Simulation summary

[PET-MAD-S 1.6 (machine-learned potential)] KO2RbZn (I4mm): V/N = 21.4 A^3/atom
[DFT-r2SCAN] C5Si4Sn (I-4) (remark: without LO-TO splitting): highest phonon wavenumber at q = 0 (without LO–TO splitting) = 829 cm⁻¹
[DFT-r2SCAN] Cl6MnNa2Sn (R3): me* = 1.67 mₑ
[PET-OMAD-S (machine-learned potential)] C2Si3 (Cm), +0.8% biaxial strain in the (001) plane: lowest zone-centre optic mode frequency (negative when imaginary) = 155.6 cm⁻¹
[r2SCANh] thortveitite-type dizinc pyrophosphate: computed bandgap = 5.55 eV
[HISS] CoSiTi (P-62m) (remark: doubtful: the average over energy may be far from the value at the Fermi level itself, and can even change the other way): DOS within ~0.2 eV of EF = 0.347 states/eV per atom
[DFT-r2SCAN] La2NaO6Ta (P2_1/c), +2.25% shear strain between [010] and [100] (remark: without LO-TO splitting): highest phonon wavenumber at q = 0 (without LO–TO splitting) = 738 cm⁻¹
[DFT-HSE06] Hg2In3Na3Te8 (P-4): computed direct band gap = 1.255 eV, mh* (harmonic average over directions) = 0.360 mₑ
[DFT-PBEsol] L10 NiPd (remark: without LO-TO splitting): highest phonon wavenumber at q = 0 (without LO–TO splitting) = 256 cm⁻¹
[DFT-PBEsol] D022 VAl3 (I4/mmm), +0.8% uniaxial strain along [100]: DOS within ~0.2 eV of EF = 0.252 states/eV per atom, Fermi-surface average of vF = 1.991 10⁵ m/s, strain energy per atom = 0.555 meV atom⁻¹, uniaxial normal stress (compression negative) = 1.528 GPa
[DFT-r2SCAN] F6Fr2NaTl (Fm-3m): E_f = -2.65 eV per atom
[DFT-PBEsol] Ru2IrNi2Al5 (P4mm), +1.5% uniaxial strain along [100]: room-temperature resistivity = 12.9 micro-ohm cm
[DFT-PBEsol] CdRh5 (P4/mmm): DOS within ~0.4 eV of EF = 1.242 states/eV per atom, highest phonon frequency at q = 0 for the cell used in the calculation = 235.0 cm⁻¹
[LAK] MoPt (Pmma), -0.5% uniaxial strain along [001]: DOS within ~0.2 eV of EF = 0.603 states/eV per atom, Fermi-surface average of vF = 4.297 10⁵ m/s, strain energy per atom = 0.539 meV atom⁻¹, uniaxial normal stress (compression negative) = -1.998 GPa
[DFT-r2SCAN] chalcopyrite magnesium silicon diphosphide, -2.25% uniaxial strain along [001]: ⟨ε⊥⟩ = 0.822 %
[DFT-r2SCAN] In3Mg2 (R-3m): E_f = -0.09 eV per atom